First-principles data

Compound & Symmetry & Functional & Result \\
\hline
V$_{2}$NiSi$_{2}$ & Immm & HSE06 & lowest zone-center optical phonon frequency (negative if imaginary) 15.68 1/cm \\
brownmillerite-type Sr$_{2}$In$_{2}$O$_{5}$ & - & r2SCAN & lowest zone-center optical phonon frequency (negative if imaginary) 76.05 1/cm; average electronic part of the relative permittivity 3.860; n$_{∞}$ (orientational average) 1.965 \\